Calculated properties

- iridium platinum silicide IrPtSi2 (space group P21/m, no. 11), (010) facet, thickness t = 5.4 Å: DFT (PBE) γ_surf 1.80 J m⁻²
- iron aluminum silicide Fe3Al2Si3 (space group P-1, no. 2), (010) facet, thickness t = 11.8 Å: r2SCAN meta-GGA (remark: doubtful: it includes the strain energy of another functional's geometry) γ_surf 2.01 J m⁻²